Simulation summary

Task: estimate the rSCAN result for a (010)-oriented surface of monoclinic ordered GaAs0.5P0.5 (space group Cm) (17.6 Å thick) (remark: doubtful: it includes the strain energy of another functional's geometry).
Answer: surface energy γ 0.71 J/m²

Task: estimate the SevenNet-0 (machine-learned potential) result for a (001)-oriented surface of orthorhombic HfMoSi (space group Pnma) (4.1 Å thick).
Answer: surface energy γ 2.33 J/m²

Q: What does MACE-MPA-0 (machine-learned potential) give for a (100)-oriented surface of tetragonal LuNi2Ge2 (space group I4/mmm) (6.0 Å thick)?
A: The surface energy γ is 1.34 J/m².

Q: What does DFT (PBE) give for a (010)-oriented surface of orthorhombic Na4SbVAs4 (space group I222) (7.0 Å thick)?
A: The surface energy γ is 0.36 J/m².

Q: What does DFT (PBEsol) give for a (11-20)-oriented surface of rhombohedral CoNiSi4 (space group R-3m) (3.8 Å thick)?
A: The surface energy γ is 1.73 J/m².

Task: estimate the DFT (PBEsol) result for a (11-20)-oriented surface of trigonal LuCuS2 (space group P3m1) (3.8 Å thick).
Answer: surface energy γ 0.66 J/m²

Task: estimate the DFT-LDA result for a (100)-oriented surface of MnP-type nickel monosilicide (space group Pnma) (5.2 Å thick) (remark: doubtful: it includes the strain energy of another functional's geometry).
Answer: surface energy γ 2.55 J/m²

Q: What does DFT (PBE) give for a (110)-oriented surface of cubic LiNiCdIn (space group F-43m) (6.8 Å thick)?
A: The surface energy γ is 0.83 J/m².